Computed values

amorphous HfO2 with 6.7 OH per nm², reaction O-H* + HfCpCl3 → O-Hf(C5H5)Cl2* + HCl (HfCpCl3 = trichloro(cyclopentadienyl)hafnium) at a full inhibitor layer of acetylacetone (enol) (bound by Hacac + OH* → C5H7O2* + H2O; 3.3 per nm²), less one molecule per cell,, 1.19 nm² cell, gas at 10 Pa / transition-state theory on optB88-vdW//r2SCAN+rVV10 (remark: not checked against measurements; from a constrained structure, not a true saddle; one patch of a glass that a learned potential made; the inhibitors move aside, over an unknown barrier; the true top may be higher; with estimated vibrations) / Arrhenius Ea of the reaction from the adsorbed state at 250 °C: 0.89 eV / log10(k/s⁻¹) from the adsorbed state at 250 °C: 2.5 / log10 of the probability of reaction per gas-surface collision at 250 °C: -9.9